Computed values

Calculations on titanyl fluoride [P4/mmm, No. 123] (at p = 6 GPa) with HSE06 yield a theoretical smallest direct gap of 3.906 eV.
With HSE06@PBE, we obtain for ordered CdS₀.₅Se₀.₅ [P3m1, No. 156] (+2.25% isotropic strain within the (0001) plane) a theoretical smallest direct gap of 1.632 eV.